DFT results

[r2SCAN+U] orthorhombic Na₅MnO₄ [Pmn2₁, orthorhombic]: isochoric specific heat at 298 K = 0.906 J/(g K)